compound; method; remark; nearest-neighbor Ag distance at the lowest-energy site [Å]; height h at the preferred adsorption site, above the top atom of the clean surface [Å]; q_Bader at the most stable adsorption site [e]; size of the adatom's Hirshfeld spin moment at its lowest-energy binding site [Bohr magnetons]
single C atom adsorbed on Ag(110); r²SCAN+rVV10; the adatom is metastable, as it's lower once it enters or rearranges the surface; 2.17; 0.50; -0.70; 0.00